Simulation summary

We ran rVV10 on triclinic Sn4Ge4Te9S3 (P1, No. 1) and found that its average volume per atom is 32.4 Å3/atom.

We ran GGA-PBE on Mn at the Li position (site 1 of 2) in rhombohedral Li2TaNbO6 (R3, No. 146) (1 in every 8 substituted) (remark: doubtful: the moment doesn't fit the electron count, so bands are partly filled on this k-mesh) and found that its total spin moment ms of the cell is 5.254 Bohr magnetons and its maximum local spin moment is 4.670 Bohr magnetons.

We ran HSE06@PBE on tetragonal Li3PS2Se2 (P-42_1m, No. 113) and found that its calculated widest gap in the density of states around EF is 2.962 eV and its calculated highest occupied to lowest unoccupied eigenvalue gap is 2.962 eV.

When the (11-20) facet of rhombohedral PbCdTe2 (R-3m, No. 166) (8.8-Å-thick slab) is calculated with LDA (remark: doubtful: it includes the strain energy of another functional's geometry), the γ_surf is 0.40 J/m².